With DD-PBE0 on HSE06 geometries, we obtain for a germanium–gallium defect pair (Ge$_{Al}$–Ga$_{Al}$) in corundum (aluminium oxide) (charge 0, spin 1/2, about C3 symmetry, nucleus: Al with 6 O at 1.84 to 1.99 Å, 3.47 Å from the atom with the most spin, mean of 3 alike) (remark: this charge is never the stable one) a quadrupole coupling eQVzz/h of ²⁷Al of -3.34 MHz and a net spin on the atom (in its Voronoi cell) of 0.002 electrons. With DD-PBE0 on HSE06 geometries, we obtain for C on N's site next to Li on Al's site in wurtzite AlN (space group P63mc) (charge 0, spin 1/2, about Cs symmetry, nucleus: Al with 4 N at 1.86 to 2.04 Å, 3.21 Å from the atom with the most spin, mean of 2 alike) (remark: this charge is never the stable one) a quadrupole coupling eQVzz/h of ²⁷Al of 7.85 MHz and a net spin on the atom (in its Voronoi cell) of 0.016 electrons.